DFT results

Task: estimate the LDA result for InAlO3 in R3m, #160 (remark: doubtful: it includes the strain energy of another functional's geometry).
Answer: ΔH_f -2.6 eV per atom

Task: estimate the r2SCAN+rVV10 result for Ba2NiGe in R3m, #160.
Answer: ΔH_f -0.4 eV per atom

Task: estimate the r2SCAN result for RuNi7 in Fm-3m, #225.
Answer: ΔH_f 0.1 eV per atom

Q: What does r2SCAN+D3(BJ) give for NaSnP in P6_3mc, #186?
A: The ΔH_f is -0.4 eV per atom.

Q: What does SevenNet-0 (machine-learned potential) give for YAl3N4 in Pmm2?
A: The ΔH_f is -1.3 eV per atom.

Task: estimate the PBEsol+D3 result for Cs2Na3LiSbAs in Pm, #6.
Answer: ΔH_f -0.5 eV per atom

Q: What does MS0 give for ZnHfN2 in I4_1/amd, #141?
A: The ΔH_f is -1.0 eV per atom.

Q: What does MACE-MPA-0 (machine-learned potential) give for YHfInGa in F-43m?
A: The ΔH_f is -0.3 eV per atom.

When AuAl (phase not stated) is measured, the formation enthalpy is -77.4 kJ/mol (assumed ordered).
Q: What does MS2 give for AuAl in Pm-3m, #221?
A: The ΔH_f is -0.3 eV per atom.

Task: estimate the r2SCAN result for Sc5Al3N8 in Pmmm.
Answer: ΔH_f -1.8 eV per atom

Q: What does HSE06 give for WMo3N4 in P-3m1, #164?
A: The ΔH_f is -0.3 eV per atom.

Task: estimate the WC result for TiGa2Al in I4/mmm.
Answer: ΔH_f -0.4 eV per atom

Task: estimate the LDA result for GaB2P2Sb in P3m1, #156.
Answer: ΔH_f 0.0 eV per atom

Q: What does HSE06 give for MgCd2ZnS2O2 in Pm, #6?
A: The ΔH_f is -1.3 eV per atom.

Q: What does PBEsol give for MgTaRu2 in P4/mmm, #123?
A: The ΔH_f is -0.3 eV per atom.

Q: What does r2SCAN+SOC give for CuSiAsTe in R3m?
A: The ΔH_f is 0.0 eV per atom.